Computed values

Calculations on a neutral Na vacancy in NaTlO2 in P63/mmc (32-atom cell, from the pure elements) with SevenNet-0 (machine-learned potential) yield a formation energy of 2.92 eV. Calculations on a neutral vacancy on the Li sublattice in a sheet of LiSnBr3 (20-atom cell, μ_i = μ_i(pure element)) with MACE-MPA-0+D3(BJ) (machine-learned potential) yield a formation energy of 2.64 eV. Calculations on a neutral Te vacancy (next to 1 Ag and 3 Ni) in AgNi5Te8 in I-4m2 (28-atom cell, from the pure elements) with DFT-LDA (remark: doubtful: it includes the strain energy of another functional's geometry) yield a formation energy of 1.66 eV. With r2SCAN+SOC, we obtain for neutral interstitial Hf in HfZr2 in P6/mmm, No. 191 (Zr-rich case, periodic cell with 36 atoms) (remark: doubtful: it includes the strain energy of another functional's geometry) a formation energy of 4.72 eV. Calculations on a neutral Li interstitial in InGa3Al2As6 in P1, No. 1 (36-atom cell, μ_i = μ_i(pure element)) with PET-OMAD-S (machine-learned potential) yield a formation energy of -0.70 eV. Calculations on a neutral vacancy on the Cs sublattice in CsIrS2 in P63/mmc, No. 194 (32-atom cell, μ_i = μ_i(pure element)) with r2SCAN+D3(BJ) yield a formation energy of 1.84 eV. With r²SCAN, we obtain for a neutral vacancy on the C sublattice in Ca2IrAgC in P4/mmm, No. 123 (30-atom cell, μ_i = μ_i(pure element)) a formation energy of 1.20 eV. Calculations on a neutral vacancy on the In sublattice (14-fold site) in Mg2Pd4In3 in P-3m1, No. 164 (36-atom cell, μ_i = μ_i(pure element)) with r²SCAN yield a formation energy of 0.67 eV. Calculations on a neutral vacancy on the Ga sublattice in InGaS2 in P63mc, No. 186 (32-atom cell, μ_i = μ_i(pure element)) with r2SCAN+D3(BJ) yield a formation energy of 2.89 eV. With r²SCAN, we obtain for a neutral Sc vacancy in Y2ScAs2 in P4/mbm (30-atom cell, from the pure elements) a formation energy of 1.82 eV. Calculations on a neutral vacancy on the Hf sublattice in HfPdSi in Pnma, No. 62 (24-atom cell, μ_i = μ_i(pure element)) with AM05 (remark: doubtful: it includes the strain energy of another functional's geometry) yield a formation energy of 4.54 eV. With HSE, we obtain for a neutral vacancy on the Rb sublattice in RbMg4Bi3 in P4/mmm, No. 123 (32-atom cell, μ_i = μ_i(pure element)) (remark: doubtful: it includes the strain energy of another functional's geometry) a formation energy of 2.49 eV.